Simulation summary

compound  space group  system  theory  result
InScN2  C2/m, monoclinic  biaxially strained by +3% in the (001) plane  r2SCAN meta-GGA  directional harmonic mean hole mass ⟨1/m_h*⟩⁻¹ 0.654 m0; total energy per atom referenced to zero strain 20.37 meV atom⁻¹; mean in-plane stress (negative in compression) 8.687 GPa
As4P3Cl3  Pc  +2.25% biaxial strain in the (001) plane, other dimensions held  PBE+D3(BJ)  directional harmonic mean hole mass ⟨1/m_h*⟩⁻¹ 1.613 m0
SnGeSi2O8  Pmmm, orthorhombic  sheared by +1.5% between the [100] and [001] axes  RPBE  directional harmonic mean hole mass ⟨1/m_h*⟩⁻¹ 1.579 m0
Al3PAs2  Imm2, orthorhombic  -  PBE+D4  directional harmonic mean hole mass ⟨1/m_h*⟩⁻¹ 0.267 m0